single Cl atom inserted into amorphous Ta₂N, mean across simulation cells, at the energetically most favorable site
functional: r²SCAN
remark: a most stable site has a host atom moved to another place, and a lower one may have been missed; a learned potential made the glass
distance from Cl to the nearest host atom: 2.45 Å
coordination number of Cl: 5.3

single Cl atom inserted into amorphous TaN, mean across simulation cells, at the energetically most favorable site
functional: r²SCAN
remark: a most stable site has a host atom moved to another place, and a lower one may have been missed; a learned potential made the glass
distance from Cl to the nearest host atom: 2.43 Å
coordination number of Cl: 6.3